DFT results

compound, space group, system, functional, remark, specific surface energy [J/m^2]
tetragonal Ni6SnTeSe (100), "I4mm, tetragonal", 5.6 Å film, HSEsol, doubtful: it includes the strain energy of another functional's geometry, 1.06